First-principles data

We ran r2SCAN on Zr7Co3 (P6_3mc, #186) and found that its bulk modulus is 117 GPa.
When Sc2FeAl4Si2 (I4/mmm, #139) is calculated with r2SCAN, the bulk modulus is 103 GPa.
When BaSrTa2O7 (Immm, #71) is calculated with r2SCAN, the bulk modulus is 132 GPa.
When ScAlF6 (Fm-3m, #225) is calculated with r2SCAN, the bulk modulus is 115 GPa.